Calculated properties

formula, space group, system, theory, remark, result
Sn3Ge5, R3m, -, r2SCAN, -, N(E) within ~0.4 eV of EF 0.063 states/eV per atom
VSnS4, P2/m, "sheet, 1 layer", PBE+D3(BJ), -, heat of formation -0.54 eV per atom
TiSn3O8, "P3m1, #156", -, MS2, doubtful: it includes the strain energy of another functional's geometry, heat of formation -1.70 eV per atom
Ta2NbN3 (10-10) surface, "P-62c, #190", 13.5 Å thick film, PBEsol, -, work function Φ 4.55 eV
Sb2SeTe2, "R3m, #160", "nanosheet, 3 layers thick", r2SCAN+D4, doubtful, ionization potential 5.34 eV
TiGe2O6, "C2, #5", -, MACE-MPA-0 (machine-learned potential), -, vt (polycrystal) 2.463 km s⁻¹; elastic Debye temperature θD 318.4 K
α-chromium metal (0 0 1) surface, -, 12.7 Å thick film, LDA, doubtful, N(E) within ~0.2 eV of EF 0.867 states/eV per atom; spin polarization P close to the Fermi level -0.92 %; max. atomic spin moment ms 1.612 μ_B
ordered Ta0.25Nb0.75NBr, "P3m1, #156", -, LDA, -, N(E) within ~0.4 eV of EF 0.440 states/eV per atom; ΔH_mix relative to NbNBr (P3m1) and TaNBr (P3m1) -8.630 meV atom⁻¹